BiAlSe3 (No. 160) by PET-OMAD-S+D3(BJ) (machine-learned potential) → lowest optical phonon at the zone centre (negative if imaginary) 54.75 cm⁻¹
In3AlAs2Sb2 (P3m1), +2% uniaxial strain along [0001], other dimensions held by PET-OMAD-S (machine-learned potential) → lowest optical phonon at the zone centre (negative if imaginary) 28.45 cm⁻¹
MgAg4P2 (No. 136) by PET-OMAD-S (machine-learned potential) → lowest optical phonon at the zone centre (negative if imaginary) -52.32 cm⁻¹
Au3TaSe4 (No. 215) by LDA → lowest optical phonon at the zone centre (negative if imaginary) 33.44 cm⁻¹